According to optB88-vdW//rev-vdW-DF2, the surface reaction MoOI2_ads → MoOI_ads + I_ads on Mo(110) with 10.7 × 10¹⁴ cm⁻² of preadsorbed O (1.12 nm² cell) (remark: this method puts whole depositions too far uphill; the layer rearranges into a higher form than its reference, and a lower one may exist; an adsorbed state may be short-lived; the layer has a lower arrangement that the search missed) has a reaction energy with each species adsorbed separately of -0.46 eV.

At the RPBE//rev-vdW-DF2 level, the reaction CH4* → CH3* + H* on Al/Ni-terminated NiAl(110) precovered with 5.3 CH3 per nm² (0.94 nm² cell) (remark: not checked against measurements) shows a reaction energy with each species adsorbed separately of 1.00 eV.

At the RPBE//rev-vdW-DF2 level, the reaction NH* + O* → OH* + N* on Ru(0001) (remark: not checked against measurements) shows a reaction energy with each species adsorbed separately of 0.51 eV.

At the RPBE//rev-vdW-DF2 level, H loss from adsorbed CH3NCH2 to give CH2NCH2* and H* on β-Mo2N(001) with Mo/N termination (remark: not checked against measurements; the program warned about an electronic state) shows a reaction energy with each species adsorbed separately of 0.06 eV.

According to r2SCAN+rVV10//rev-vdW-DF2, the reaction Ni(Me-amd)* + H* → Ni* + HMe-amd* on Ni-terminated δ-Ni2Si(100) (axes b < a < c) (HMe-amd: N,N'-dimethylacetamidine, Me-amd: N,N'-dimethylacetamidinate) (remark: this method puts whole depositions too far uphill) has a reaction energy with each species adsorbed separately of 0.15 eV.

According to rev-vdW-DF2//r2SCAN+rVV10, the reaction HfCp(OMe)3 → Hf(C5H5)(OMe)2* + OMe* (with one of the surface's OH pulled off it and onto the Hf, so that the unit has no bond to the surface; HfCp(OMe)3 = (cyclopentadienyl)trimethoxohafnium) on Cu2O(100) with bridging OH at an areal density of 5.6/nm², standing in for copper's native oxide (1.43 nm² cell) (remark: not checked against measurements; a product has no bond to the surface, and might desorb) has a ΔEr for forming the adsorbed products from the non-interacting reactants of -0.95 eV.

According to RPBE//rev-vdW-DF2, *SiCl3F → *SiCl2F + *Cl on the Co/Si-terminated CoSi(100) facet (remark: not checked against measurements) has a reaction energy with each species adsorbed separately of -0.96 eV.

According to ωB97M-V//r2SCAN+rVV10, the reaction H* + H* → H2(g) (recombinative desorption) at neighbouring atoms of two dimers in one row (Si-H and Si-H) on H-covered Si0.5Ge0.5(001), 2×1 reconstructed (2.46 nm² cell) (remark: not checked against measurements; one random arrangement of the alloy) has a reaction energy with products at infinite separation of 2.75 eV, an energy change of reaction up to the adsorbed products of 2.69 eV and an energy needed to release the adsorbed product into the gas phase of 0.06 eV.

According to RPBE//rev-vdW-DF2, the surface reaction Rh(PF3)4_ads → Rh(PF3)3_ads + PF3_ads over Rh(111) (remark: this method puts whole depositions too far uphill; a bond is so stretched that an adsorbate may be little more than its pieces) has a reaction energy with each species adsorbed separately of -2.00 eV.

According to r2SCAN+rVV10, the reaction OH* + OctPO3H2 → C8H18O3P* + H2O (OctPO3H2 = octylphosphonic acid) on amorphous Al2O3 with 7.2 OH per nm² (2.22 nm² cell) (remark: not checked against measurements; one patch of a glass that a learned potential made; the path is probably at a poor site; the slab has a lower form) has a net reaction energy with reactants and products at infinite separation and the surface annealed of -1.42 eV.

According to RPBE//rev-vdW-DF2, the reaction Rh(C2H5)(PF3)2* + H* → Rh(PF3)2* + C2H6* on the Al/Rh-terminated RhAl(110) surface (remark: this method puts whole depositions too far uphill) has a reaction energy with each species adsorbed separately of -1.17 eV.

At the r2SCAN+rVV10//rev-vdW-DF2 level, the reaction CH3CH(CH3)NC(CH3)(O)NCH(CH3)CH3* → iPr-amd* + O* on Cu(111) (iPr-amd: N,N'-diisopropylacetamidinate) (remark: not checked against measurements) shows a reaction energy with each species adsorbed separately of -1.41 eV.

According to r2SCAN+rVV10, the reaction O-H* + SiH3(nBu) → O-SiH2(nBu)* + H2 (SiH3(nBu) = butylsilane) on methylated amorphous SiO2 (a model of SiOCH), with 2.8 Si-CH3 and 1.4 OH per nm² (1.45 nm² cell) (remark: not checked against measurements; one patch of a glass that a learned potential made; the slab may have a lower form) has a ΔEr for forming the adsorbed products from the non-interacting reactants of -1.37 eV, a reaction energy between isolated reactants and isolated products of -1.33 eV and an energy cost of desorbing the volatile by-product of 0.05 eV.

At the rev-vdW-DF2 level, Al(CH3)3I(ads) → Al(CH3)3(ads) + I(ads) on Al-terminated γ-TiAl(110) (remark: this method puts whole depositions too far uphill) shows a reaction energy with each species adsorbed separately of -0.34 eV.

According to optB88-vdW//rev-vdW-DF2, *RuO3(OH) → *RuO4 + *H on RuAl(100) (Al-terminated) (remark: this method puts whole depositions too far uphill; the surface itself rearranges) has a reaction energy with each species adsorbed separately of 0.00 eV.

At the rev-vdW-DF2//r2SCAN+rVV10 level, the reaction [C4H10N]* + MoCl5 → Cl* + [C4H10N]MoCl4* at a full inhibitor layer of butylamine (bound by BuNH2 → C4H10N* + ½ H2; 6.1 per nm²), less one molecule per cell, on bare tungsten(110) (1.48 nm² cell) (remark: not checked against measurements) shows a ΔEr for forming the adsorbed products from the non-interacting reactants of -2.65 eV and a reaction energy between isolated reactants and isolated products of 0.11 eV.

According to RPBE//rev-vdW-DF2, the elementary step MoO2* → MoO* + O* on Si-terminated MoSi2(10-11) (hexagonal phase) (remark: this method puts whole depositions too far uphill) has a reaction energy with each species adsorbed separately of 0.26 eV.

At the rev-vdW-DF2 level, *Al(CH3)3I → *Al(CH3)3 + *I on Al3Ti(110) (Al-terminated) (remark: this method puts whole depositions too far uphill) shows a reaction energy with each species adsorbed separately of -0.37 eV.

At the optB88-vdW//r2SCAN+rVV10 level, the reaction triazole → C2H2N3* + H* (by N-H scission, on the surface's metal atoms; triazole = 1,2,4-triazole) on clean TiN(100) (1.16 nm² cell) (remark: not checked against measurements) shows a ΔEr for forming the adsorbed products from the non-interacting reactants of -1.67 eV.

At the rev-vdW-DF2 level, the surface reaction SiCl3N(C(CH3)(NCH3))(CH3)(ads) → SiCl2N(C(CH3)(NCH3))(CH3)(ads) + Cl(ads) on NiSi(111) (Ni/Si termination) (remark: not checked against measurements; a lower, chelated state may have been missed) shows a reaction energy with each species adsorbed separately of -1.84 eV.

According to rev-vdW-DF2, the surface step H2O* + I* ⟶ HI* + OH* on CoSi2(111) terminated by Si (remark: not checked against measurements) has a reaction energy with each species adsorbed separately of 0.74 eV.

According to r2SCAN+rVV10, the etch step (*N)2(*NH)SiF + ClF3(g) → (*N)2SiF2 + *NH(ClF2) (ClF3 breaking the Si-N back bond (to *NH)) on β-Si3N4(0001) with 6.0 × 10^14 cm⁻² NH2 and 6.0 × 10^14 cm⁻² NH (1.50 nm² cell) (remark: not checked against measurements; other bonds change too) has an energy of reaction at the most stable site found, referenced to the separated reactants of 1.34 eV.

At the RPBE//r2SCAN+rVV10 level, the etch step *IrCl3 + *Cl → IrCl4(g) (the Ir is an adatom, and takes Cl from the terrace) on Ir(111) with 5.9 Cl per nm² on its terrace (1.02 nm² cell) (remark: not checked against measurements; the open-shell product is less sure) shows an overall reaction energy to the desorbed products of 1.87 eV, an energy of the desorbed gaseous product relative to its adsorbed state of 1.29 eV and a desorption energy of the gas-phase product from its most stable adsorbed configuration found of 1.57 eV.

According to RPBE//rev-vdW-DF2, the reaction TaF5* + Al* → TaF4* + AlF* on Al-terminated Al3Ta(110) (remark: this method puts whole depositions too far uphill) has a reaction energy with each species adsorbed separately of -0.18 eV.